DFT results

lanthanum gold zinc phosphide (LaAuZnP2) [P3m1], with the lattice vectors of LaAuZnAs2 / PBEsol (remark: without LO-TO splitting) / ω_max(Γ): 249 cm-1
LaCuOS [P4/nmm], at 5 GPa / r2SCAN / lowest zone-centre optic mode frequency (negative when imaginary): 74.29 cm-1 / mean high-frequency relative permittivity: 6.788 / zero-frequency electronic refractive index (directional average): 2.605
RhPt3 intermetallic [P4/mmm] / HSE06 / calculated bandgap: 0.00 eV
ordered GaP0.5As0.25Sb0.25 [P3m1] / GFN1-xTB (tight binding) / cell volume per atom: 24.3 A^3/atom
lithium silver gallium sulfide (LiAgGa2S4) [I-42m] / r2SCAN (remark: without LO-TO splitting) / ω_max(Γ): 394 cm-1
sodium scandium sulfide (NaScS2) [R3m], with the lattice vectors of NaAlS2 / r2SCAN / calculated lowest direct band-gap energy E_dir: 2.569 eV
AgCdBi intermetallic [C2/m], with the lattice vectors of AgZnBi / AM05 / calculated bandgap: 0.00 eV
C15 Cr2Nb [Fd-3m] / MS-B86bl / density of states within about 0.2 eV of the Fermi energy: 1.067 states/eV per atom
Cd3MgOTe3 [Pm] / LAK (remark: doubtful: it includes the strain energy of another functional's geometry) / formation enthalpy: -0.77 eV per atom
FrAgCu2Se2 [C2/m], -2% biaxial strain in the (010) plane / r2SCAN+D3(BJ) / lowest zone-centre optic mode frequency (negative when imaginary): 45.63 cm-1 / mean high-frequency relative permittivity: 5.126 / zero-frequency electronic refractive index (directional average): 2.264
LaSc2Cu intermetallic [P4mm] / HSE12s / cell volume per atom: 25.2 A^3/atom
MgZr3N [Pmmm], -3.6% uniaxial strain along [100] / PET-OMAD-S (machine-learned potential) (remark: without LO-TO splitting) / ω_max(Γ): 607 cm-1